Computed values

HSE06 ΔSCF on r2SCAN geometries gives an O atom (neighbours Ga at 1.91 Å (which has 4 O), Zn at 1.97 Å (5 O), Zn at 2.05 Å (4 O), Zn at 2.10 Å (4 O)) in a-InGaZnO (In:Ga:Zn = 1:2:1) (defect-free quenched configuration #2) (remark: not checked against measurements; a learned potential made the glass) an O 1s core-level shift (CLS) from the mean O binding energy in the pristine film of 0.27 eV. HSE06 ΔSCF on r2SCAN geometries gives an O atom (neighbours Ga at 1.81 Å (which has 4 O), In at 2.06 Å (6 O), In at 2.30 Å (6 O); 2.9 Å from the defect) at an O vacancy (charge 0; the missing O was bonded to 1 In and 2 Ga; nearest metals Ga at 1.6 Å, In at 2.2 Å, Ga at 3.1 Å, Ga at 3.7 Å and In at 3.8 Å) in amorphous In-Ga-O with In:Ga = 1:1 (remark: not checked against measurements; a learned potential made the glass) an O 1s core-level shift (CLS) from the mean O binding energy in the pristine film of 0.08 eV. HSE06 ΔSCF predicts that an O atom (bonded to 2 Si at 1.63 to 1.64 Å with an angle of 147°; 2.7 Å from the defect's centre; 2.7 Å into the amorphous Si4O5N2 from the interface) at a Si dangling bond (backed by three Si, a model of the Pb1 centre) with added OH (charge 0; 0.1 Å into the amorphous Si4O5N2 from the interface) in a stack of Si₄O₅N₂/Si(001) interface (remark: atoms' shifts narrowly missed their lab check; one small model of the interface) has an O 1s chemical shift relative to the same atom in the absence of the defect of 0.36 eV. PBEsol ΔSCF on r2SCAN geometries predicts that an oxygen monovacancy (VO) in antiferrodistortive SrTiO₃ (charge +2, on the O site with 2 Ti at 1.96 Å and 4 Sr at 2.76 Å, atom: O with 2 Ti at 1.78 to 2.08 Å and 4 Sr at 2.78 to 2.83 Å, 3.9 Å from the defect) (remark: such values missed their lab check) has an O 1s XPS chemical shift vs. the equivalent site in the defect-free crystal of 0.78 eV and an O 1s core-level shift with respect to the site-averaged pristine bulk value of 0.78 eV. PBEsol ΔSCF on r2SCAN+rVV10 geometries predicts that an O atom (in C2H4O2; bonded to H and C; donating an H bond to O) of reacted acetic acid (turned into C3H7O2 (with CH3 from the slab, on Si)) on amorphous SiO2 with 2.1 OSiMe3 and 2.1 OH per nm² (coverage 0.69 per nm²) (remark: not checked against measurements; one small patch, and a learned potential made the glass; the surface is metastable, as it has a lower form; other products may be lower) has an O 1s core-level shift with respect to the O atom bound to H and C in gaseous AcOH of -2.90 eV. HSE06 ΔSCF gives an O atom (bonded to 2 Si at 1.62 to 1.63 Å with an angle of 122°; 5.5 Å into the amorphous SiO2 from the interface) in a stack of amorphous HfO2 on amorphous SiO2 (model 2) (remark: atoms' shifts narrowly missed their lab check; one small model of the interface; includes this model's interface dipole) an O 1s BE shift (reference: mean peak position inside the amorphous HfO₂ film) of 1.74 eV. r2SCAN ΔSCF on HSE06 geometries predicts that an O atom (bonded to 2 Si at 1.62 to 1.63 Å with an angle of 145°; 3.5 Å from the defect's centre; 3.8 Å into the amorphous SiO2 from the interface at the Si face (0001) of 4H-SiC) at a Si dangling bond (backed by three O) (charge -1; 4.7 Å into the amorphous SiO2 from the interface at the Si face (0001) of 4H-SiC) in a stack of 4H-SiC/SiO₂ heterostructure formed on the polar faces (remark: atoms' shifts narrowly missed their lab check; one small model of the interface) has an O 1s chemical shift relative to the same atom in the absence of the defect of -0.95 eV. LAK ΔSCF on r2SCAN geometries gives an O atom (neighbours Zn at 1.95 Å (which has 5 O), Zn at 1.98 Å (4 O), Zn at 2.07 Å (5 O), In at 2.24 Å (6 O)) in amorphous In-Zn-O with In:Zn = 1:1 (defect-free quenched configuration #2) (remark: not checked against measurements; a learned potential made the glass) an O 1s core-level shift (CLS) from the mean O binding energy in the pristine film of -0.35 eV.